crystal	symmetry	functional	remark	energy of mixing from SrCaCo4Ga4 and SrCaCo4B4 in the F222 structure [meV/atom]
Ga₃Co₄CaSrB	C2, #5	SCAN+rVV10	doubtful: it includes the strain energy of another functional's geometry	10.86